Simulation summary

| Compound | Symmetry | System | Theory | Remark | Result |
|---|---|---|---|---|---|
| PuPd2Si2 | I4/mmm | (100) surface, 8.1 Å film | PBEsol+SOC | not the ground state | specific surface energy 1.72 J/m² |
| SrFeO6I | P312 | (11-20) surface, 5.2 Å film | DFT (r2SCAN) | not the ground state | ionization potential 6.35 eV |